Computed values

aqueous [Ir(NH3)3(H2O)3]⁴⁺ (octahedral, doublet) was studied in B3LYP-D4/C-PCM with 12 explicit outer waters (remark: a species often fell apart among outer waters), where its number of solute–H···OH₂ hydrogen bonds to the outer waters equals 11.